First-principles data

## ZnBe2S3 (space group Cc)
MS-PBEl results
effective mass of electrons: 0.40 m_e

## Hf5In3 (space group Cmmm)
DFT (r2SCAN) results
volume per atom: 22 Å³/atom